MgZnO2 (Pmc21) with Ga on 12.5% of the Mg sites (2.6×10²¹ cm⁻³), ordered alloy, periodic array of neutral dopants, at the undoped r2SCAN lattice, no spin-orbit coupling | DFT (r2SCAN) (remark: not checked against measurements) | rigid-band E$_F$ − E$_{CBM}$ of the pure host at equal electron concentration 1.563 eV | N(E$_F$) of the undoped host with rigid bands filled to the same electron concentration 3.4e+21 per eV per cm³
Si-doped α-Ga$_2$O$_3$ (R-3c) with 6.25% of the Ga sites substituted (2.6×10²¹ cm⁻³), periodically repeated neutral dopants, lattice constants fixed at the undoped r2SCAN values, no SOC | HSE06 on r2SCAN geometries (remark: not checked against measurements) | Fermi energy E$_F$ above the conduction-band minimum (CBM) 1.889 eV
GaP (F-43m) with Sn on 3.12% of the Ga sites (7.7×10²⁰ cm⁻³), periodic array of neutral dopants, at the undoped r2SCAN lattice, no spin-orbit coupling | HSE06 on r2SCAN geometries (remark: not checked against measurements) | rigid-band E$_F$ − E$_{CBM}$ of the pure host at equal electron concentration 0.228 eV | N(E$_F$) of the undoped host with rigid bands filled to the same electron concentration 5.3e+21 per eV per cm³
In$_2$O$_3$ in the Ia-3 structure with 3.12% substitution of In by Te (9.5×10²⁰ cm⁻³), neutral dopants periodically arranged on sites of symmetry 3 with 6-fold oxygen coordination, undoped lattice constants from r2SCAN, SOC omitted | TASK on r2SCAN geometries (remark: not checked against measurements; another form is close in energy, and other methods may prefer it) | Fermi energy E$_F$ above the conduction-band minimum (CBM) 0.906 eV
In$_2$O$_3$ in the Ia-3 structure with 3.12% substitution of In by Ce (9.5×10²⁰ cm⁻³), neutral dopants periodically arranged on sites of symmetry 2 with 6-fold oxygen coordination, undoped lattice constants from r2SCAN, SOC omitted | DFT (r2SCAN) (remark: not checked against measurements; another form is close in energy, and other methods may prefer it; dopant states pin the Fermi level, so the carrier count is an estimate) | Fermi energy E$_F$ above the conduction-band minimum (CBM) 0.749 eV
Zn$_2$SnO$_4$ (P$_{4122}$) doped with Ce on 3.12% of the Zn sites (7.7×10²⁰ cm⁻³), neutral impurity under periodic boundary conditions, site surrounded by 4 O, cell held at the undoped r2SCAN lattice, without spin-orbit coupling | TASK on r2SCAN geometries (remark: not checked against measurements; the relaxation didn't fully converge) | Fermi energy measured from the bottom of the conduction band in the dopant-free host with as many added electrons and a uniform neutralizing background 0.893 eV
rhombohedral (R3m) InGaZnO$_4$ in which 6.25% of the Zn is replaced by Sc ([Sc] = 7.7×10²⁰ cm⁻³), crystal with separate Ga and Zn layers, neutral dopants in a periodic supercell, undoped r2SCAN lattice parameters, without SOC | DFT (r2SCAN) (remark: not checked against measurements) | rigid-band E$_F$ − E$_{CBM}$ of the pure host at equal electron concentration 1.000 eV | N(E$_F$) of the undoped host with rigid bands filled to the same electron concentration 1.5e+21 per eV per cm³
Te-doped AlP (F-43m, 6.25% of P sites substituted, 1.5×10²¹ cm⁻³), periodically repeated neutral dopants, lattice constants fixed at the undoped r2SCAN values, no SOC | HSE06 on r2SCAN geometries (remark: not checked against measurements) | rigid-band E$_F$ − E$_{CBM}$ of the pure host at equal electron concentration 0.534 eV | N(E$_F$) of the undoped host with rigid bands filled to the same electron concentration 5.2e+21 per eV per cm³
AlP (F-43m) with Te on 3.12% of the P sites (7.6×10²⁰ cm⁻³), periodic array of neutral dopants, at the undoped r2SCAN lattice, no spin-orbit coupling | DFT (r2SCAN) (remark: not checked against measurements) | rigid-band E$_F$ − E$_{CBM}$ of the pure host at equal electron concentration 0.352 eV | N(E$_F$) of the undoped host with rigid bands filled to the same electron concentration 3.8e+21 per eV per cm³
Zn$_2$SnO$_4$ (P$_{4122}$) doped with Ga on 3.12% of the Zn sites (7.7×10²⁰ cm⁻³), neutral dopants periodically arranged on sites of symmetry 2 with 6-fold oxygen coordination, undoped lattice constants from r2SCAN, SOC omitted | DFT (r2SCAN) (remark: not checked against measurements; another form is close in energy, and other methods may prefer it) | Fermi energy measured from the bottom of the conduction band in the dopant-free host with as many added electrons and a uniform neutralizing background 0.969 eV
In$_2$O$_3$ in the Ia-3 structure with 1.04% substitution of O by Cl (4.8×10²⁰ cm⁻³), periodically repeated neutral dopants, lattice constants fixed at the undoped r2SCAN values, no SOC | DFT (r2SCAN) (remark: not checked against measurements) | rigid-band E$_F$ − E$_{CBM}$ of the pure host at equal electron concentration 0.845 eV | N(E$_F$) of the undoped host with rigid bands filled to the same electron concentration 1.1e+21 per eV per cm³
rhombohedral (R3m) InGaZnO$_4$ in which 4% of the In is replaced by Ge ([Ge] = 4.9×10²⁰ cm⁻³), crystal with separate Ga and Zn layers, neutral dopants in a periodic supercell, undoped r2SCAN lattice parameters, without SOC | LAK on r2SCAN geometries (remark: not checked against measurements) | Fermi energy E$_F$ above the conduction-band minimum (CBM) 0.759 eV
ZnO (space group P63mc) with 1.39% Nb occupancy of the Zn sites (5.9×10²⁰ Nb atoms per cm³), neutral dopants in periodic images, cell of undoped host at r2SCAN, C$_s$, no SOC | DFT (r2SCAN) (remark: not checked against measurements; another form is close in energy, and other methods may prefer it) | rigid-band E$_F$ − E$_{CBM}$ of the pure host at equal electron concentration 1.216 eV | N(E$_F$) of the undoped host with rigid bands filled to the same electron concentration 2e+21 per eV per cm³
InN (space group P63mc) doped with 2.0×10²¹ cm⁻³ Si (6.25% of the In sublattice), periodically repeated neutral dopants, lattice constants fixed at the undoped r2SCAN values, no SOC | TASK on r2SCAN geometries (remark: not checked against measurements) | Fermi energy measured from the bottom of the conduction band in the dopant-free host with as many added electrons and a uniform neutralizing background 2.095 eV
Si-doped BP (F-43m, 6.25% of B sites substituted, 2.7×10²¹ cm⁻³), periodically repeated neutral dopants, lattice constants fixed at the undoped r2SCAN values, no SOC | DFT (r2SCAN) (remark: not checked against measurements; the Fermi level is uncertain) | Fermi energy E$_F$ above the conduction-band minimum (CBM) 0.472 eV
Te-substituted GaAlAs$_2$ (P-4m2, 6.25% of the As sublattice, dopant concentration 1.4×10²¹ cm⁻³), atomically ordered alloy, neutral dopants on a regular lattice, r2SCAN cell of the dopant-free crystal, SOC off | LAK on r2SCAN geometries (remark: not checked against measurements; the sampled k-points may miss some valleys) | Fermi energy E$_F$ above the conduction-band minimum (CBM) 0.487 eV
R3m InGaZnO$_4$ with 25% of the Zn atoms replaced by Sb (3.1×10²¹ cm⁻³), crystal with Ga and Zn in different layers, neutral dopants repeated periodically, lattice constants of the undoped crystal (r2SCAN), site symmetry 1, SOC excluded | LAK on r2SCAN geometries (remark: not checked against measurements; the host is distorted throughout the cell; another form is close in energy, and other methods may prefer it) | rigid-band E$_F$ − E$_{CBM}$ of the pure host at equal electron concentration 1.952 eV | N(E$_F$) of the undoped host with rigid bands filled to the same electron concentration 3.4e+21 per eV per cm³
S-doped BP (F-43m, 3.12% of P sites substituted, 1.3×10²¹ cm⁻³), periodically repeated neutral dopants, lattice constants fixed at the undoped r2SCAN values, no SOC | HSE06 on r2SCAN geometries (remark: not checked against measurements) | Fermi energy measured from the bottom of the conduction band in the dopant-free host with as many added electrons and a uniform neutralizing background 0.312 eV
S-doped BAs (F-43m, 6.25% of As sites substituted, 2.3×10²¹ cm⁻³), periodically repeated neutral dopants, lattice constants fixed at the undoped r2SCAN values, no SOC | TASK on r2SCAN geometries (remark: not checked against measurements; the Fermi level is uncertain) | Fermi energy E$_F$ above the conduction-band minimum (CBM) 0.441 eV
cubic BN (F-43m) with a 1.56% S fraction on the N sublattice (1.3×10²¹ cm⁻³), periodically repeated neutral dopants, lattice constants fixed at the undoped r2SCAN values, no SOC | DFT (r2SCAN) (remark: not checked against measurements) | Fermi energy measured from the bottom of the conduction band in the dopant-free host with as many added electrons and a uniform neutralizing background 0.481 eV
GaSb (F-43m) at a substitutional Te doping level of 2.7×10²⁰ cm⁻³ (Sb-site dopant fraction x = 1.56%), neutral dopants in a periodic supercell, lattice constants fixed at the undoped r2SCAN+rVV10 values, without SOC | TASK on r2SCAN geometries (remark: not checked against measurements; the sampled k-points may miss some valleys) | Fermi energy measured from the bottom of the conduction band in the dopant-free host with as many added electrons and a uniform neutralizing background 0.427 eV
MgZnO$_2$ (Pmc21) with 6.25% of the Zn sites occupied by Si (1.3×10²¹ cm⁻³), atomically ordered alloy, neutral dopants on a regular lattice, r2SCAN cell of the dopant-free crystal, SOC off | DFT (r2SCAN) (remark: not checked against measurements) | Fermi energy E$_F$ above the conduction-band minimum (CBM) 1.542 eV
InGaZnO4 (R3m) with Re on 11.1% of the Zn sites (1.4×10²¹ cm⁻³), crystal with Ga and Zn in separate layers, periodic array of neutral dopants, at the undoped r2SCAN lattice, site symmetry 1, no spin-orbit coupling | TASK on r2SCAN geometries (remark: not checked against measurements; another form is close in energy, and other methods may prefer it) | Fermi energy measured from the bottom of the conduction band in the dopant-free host with as many added electrons and a uniform neutralizing background 1.261 eV
rutile GeO$_2$ (P42/mnm) containing 2.2×10²¹ cm⁻³ substitutional Cl on O sites (3.12% site fraction), periodically repeated neutral dopants, lattice constants fixed at the undoped r2SCAN values, no SOC | DFT (r2SCAN) (remark: not checked against measurements) | Fermi energy measured from the bottom of the conduction band in the dopant-free host with as many added electrons and a uniform neutralizing background 1.572 eV